1. α-Al2O3(0001) bearing 15.3 bridging OH per nm² (hydroxylated), reaction O-H* + Si(OMe)4 → O-Si(OMe)3* + MeOH (first ligand exchange), 1.37 nm² cell: r²SCAN+rVV10 final length of the Si-O bond formed in the reaction 1.60 Å
2. dehydroxylated α-quartz SiO2(0001) with siloxane bridges, etch step (*O)3SiF + H2O(g) → (*O)2SiF(OH) + *OH (H2O breaking the Si-O back bond; once the site has reacted with 1 HF), 1.44 nm² cell: r²SCAN+rVV10 final-state length of the newly formed Si–O bond 1.62 Å, final-state length of the newly formed O–H bond 0.97 Å
3. H-terminated Si(110) (one H per surface Si atom), etch step (*Si)(*SiH)2SiBr + H2O(g) → (*Si)(*SiH)SiBr(OH) + *SiH2 (H2O breaking the Si-Si chain bond), 1.25 nm² cell: r²SCAN+rVV10 final-state length of the newly formed Si–O bond 1.67 Å, final-state length of the newly formed Si–H bond 1.52 Å
4. Si0.5Ge0.5(100) with OH on the Si end and H on the Ge end of every dimer, alternating sides along the dimer row, reaction O-H* + Si2Cl6 → O-Si(SiCl3)Cl2* + HCl (first ligand exchange; SiCl3 = trichlorosilyl), 1.22 nm² cell: r²SCAN+rVV10 (remark: one random arrangement of the alloy) Si–O distance for the bond formed in the reaction, in the product 1.60 Å